Computed values

the reaction CHC* → CH* + C* on Ru(0001) by harmonic transition-state theory on optB88-vdW//rev-vdW-DF2 (remark: the same calculation in rev-vdW-DF2 missed its lab check on barriers) -> base-10 logarithm of the forward reaction rate constant in s⁻¹ at 200 °C 2.2, base-10 logarithm of the forward reaction rate constant in s⁻¹ at 300 °C 4.0, base-10 logarithm of the forward reaction rate constant in s⁻¹ at 400 °C 5.4, log10 of the backward rate constant in site⁻¹ s⁻¹ at 300 °C and unit coverages 1.1
BHF* dissociation to BH* + F* at the (110) surface of molybdenum by harmonic transition-state theory on optB88-vdW//rev-vdW-DF2 (remark: the same calculation in rev-vdW-DF2 missed its lab check on barriers) -> base-10 logarithm of the forward reaction rate constant in s⁻¹ at 200 °C 1.3, base-10 logarithm of the forward reaction rate constant in s⁻¹ at 300 °C 3.3, base-10 logarithm of the forward reaction rate constant in s⁻¹ at 400 °C 4.7, log10 of the backward rate constant in site⁻¹ s⁻¹ at 300 °C and unit coverages 4.3
CH2OH* dissociation to HCHO* + H* at the (111) surface of platinum by harmonic transition-state theory on r²SCAN+rVV10//rev-vdW-DF2 (remark: the same calculation in rev-vdW-DF2 missed its lab check on barriers) -> base-10 logarithm of the forward reaction rate constant in s⁻¹ at 200 °C 5.7, base-10 logarithm of the forward reaction rate constant in s⁻¹ at 300 °C 6.7, base-10 logarithm of the forward reaction rate constant in s⁻¹ at 400 °C 7.5, log10 of the backward rate constant in site⁻¹ s⁻¹ at 300 °C and unit coverages 8.1
reaction Ir(MeCp)(chd)* → Ir(MeCp)* + chd* on Ir(211), chd: 1,3-cyclohexadiene by harmonic transition-state theory on r²SCAN+rVV10//rev-vdW-DF2 (remark: the same calculation in rev-vdW-DF2 missed its lab check on barriers; DFT didn't follow the whole path; an earlier saddle may be higher) -> base-10 logarithm of the forward reaction rate constant in s⁻¹ at 200 °C 7.6, base-10 logarithm of the forward reaction rate constant in s⁻¹ at 300 °C 8.6, base-10 logarithm of the forward reaction rate constant in s⁻¹ at 400 °C 9.2, log10 of the backward rate constant in site⁻¹ s⁻¹ at 300 °C and unit coverages -6.1, reactive sticking coefficient at 300 °C (log10) 0.0
the reaction Ir(C2H5)F5* → IrF5* + C2H5* on Al/Ir-terminated IrAl(110) by harmonic transition-state theory on optB88-vdW//rev-vdW-DF2 (remark: the same calculation in rev-vdW-DF2 missed its lab check on barriers; only an estimate, as no saddle converged) -> base-10 logarithm of the forward reaction rate constant in s⁻¹ at 200 °C 6.8, base-10 logarithm of the forward reaction rate constant in s⁻¹ at 300 °C 8.1, base-10 logarithm of the forward reaction rate constant in s⁻¹ at 400 °C 9.0, log10 of the backward rate constant in site⁻¹ s⁻¹ at 300 °C and unit coverages -1.8
N2* decomposition into 2 N* over N-covered, Si-terminated tetragonal MoSi2(112) (9.7 N/nm² before reaction), supercell area of 1.24 nm² by harmonic transition-state theory on rev-vdW-DF2 (remark: this method missed its lab check on clean surfaces' barriers; the surface itself rearranges; the layer has a lower arrangement that the search missed; may include a further rebuilding of the surface) -> base-10 logarithm of the forward reaction rate constant in s⁻¹ at 200 °C 0.5, base-10 logarithm of the forward reaction rate constant in s⁻¹ at 300 °C 1.9, base-10 logarithm of the forward reaction rate constant in s⁻¹ at 400 °C 2.9
reaction Ni(CH2CHCH2)* + H* → Ni* + CH3CHCH2* on Ni-terminated δ-Ni2Si(100) (axes b < a < c) by harmonic transition-state theory on RPBE//rev-vdW-DF2 (remark: the saddle is only one stage's, and another may be higher; DFT didn't follow the whole path) -> common logarithm of the rate constant of the forward reaction in s⁻¹ per site, at 200 °C and unit coverages 7.8, common logarithm of the rate constant of the forward reaction in s⁻¹ per site, at 300 °C and unit coverages 8.7, common logarithm of the rate constant of the forward reaction in s⁻¹ per site, at 400 °C and unit coverages 9.3, log10 of the backward rate constant in site⁻¹ s⁻¹ at 300 °C and unit coverages 5.5
decomposition of adsorbed Al(CH3)ClF to adsorbed AlClF and adsorbed CH3 on Al/Rh-terminated RhAl(110) by harmonic transition-state theory on optB88-vdW//rev-vdW-DF2 (remark: the same calculation in rev-vdW-DF2 missed its lab check on barriers) -> base-10 logarithm of the forward reaction rate constant in s⁻¹ at 200 °C 8.4, base-10 logarithm of the forward reaction rate constant in s⁻¹ at 300 °C 9.1, base-10 logarithm of the forward reaction rate constant in s⁻¹ at 400 °C 9.5, log10 of the backward rate constant in site⁻¹ s⁻¹ at 300 °C and unit coverages 10.6, reactive sticking coefficient at 300 °C (log10) 0.0
elementary step SiCl3I* → SiCl3* + I* on the Si-terminated (210) surface of HfSi (cell with b < c < a) by harmonic transition-state theory on optB88-vdW//rev-vdW-DF2 (remark: the same calculation in rev-vdW-DF2 missed its lab check on barriers; an adsorbate has partly split; the barrier may be too low, as DFT didn't follow the whole path; it probably has a faster way to split) -> base-10 logarithm of the forward reaction rate constant in s⁻¹ at 200 °C 10.5, base-10 logarithm of the forward reaction rate constant in s⁻¹ at 300 °C 10.8, base-10 logarithm of the forward reaction rate constant in s⁻¹ at 400 °C 11.0
reaction Rh(acac)(cod)* → Rh(cod)* + acac* on Rh(111) precovered with 0.6 acac per nm², 1.57 nm² cell, acac: acetylacetonate, cod: 1,5-cyclooctadiene by harmonic transition-state theory on rev-vdW-DF2 (remark: this method missed its lab check on clean surfaces' barriers; DFT didn't follow the whole path; may be too fast, as any rise to the separated fragments isn't counted) -> base-10 logarithm of the forward reaction rate constant in s⁻¹ at 200 °C 10.2, base-10 logarithm of the forward reaction rate constant in s⁻¹ at 300 °C 10.8, base-10 logarithm of the forward reaction rate constant in s⁻¹ at 400 °C 11.2, common logarithm of the reaction probability per surface collision from the gas phase at 300 °C, layer blocking not included 0.0
CHCHC(CHC)CHC* dissociation to CCHC(CHC)CHC* + H* at the (111) surface of nickel by harmonic transition-state theory on r²SCAN+rVV10//rev-vdW-DF2 (remark: the same calculation in rev-vdW-DF2 missed its lab check on barriers) -> base-10 logarithm of the forward reaction rate constant in s⁻¹ at 200 °C 7.8, base-10 logarithm of the forward reaction rate constant in s⁻¹ at 300 °C 8.8, base-10 logarithm of the forward reaction rate constant in s⁻¹ at 400 °C 9.5, log10 of the backward rate constant in site⁻¹ s⁻¹ at 300 °C and unit coverages 9.1
the reaction CN* → C* + N* on Si-terminated CoSi2(111) by harmonic transition-state theory on optB88-vdW//rev-vdW-DF2 (remark: the same calculation in rev-vdW-DF2 missed its lab check on barriers; a much lower path may exist) -> base-10 logarithm of the forward reaction rate constant in s⁻¹ at 200 °C -11.9, base-10 logarithm of the forward reaction rate constant in s⁻¹ at 300 °C -7.6, base-10 logarithm of the forward reaction rate constant in s⁻¹ at 400 °C -4.6